First-principles data

formula & system & theory & remark & frozen-atom removal energy (to take neutral SiH2 far away with every atom frozen) [eV] \\
\hline
HCl-modified H-Si(111) (originally one H on each top Si, 1.7 HCl/nm² added) & recoil ejection of SiH2 from the surface, kick along the outward normal to the group SiH2 as a whole, which has 2 Si-Si bonds to the surface and whose Si lies 0.93 Å below the highest atom, 1.15 nm² cell at 0 K & PBEsol on r2SCAN geometries & the same calculation in r2SCAN missed its lab check on differences between elements' cohesive energies & 5.11 \\